PtIn₂/Cd₂SeTe(001) Schottky junction / r2SCAN / interfacial energy γ: 0.59 J/m^2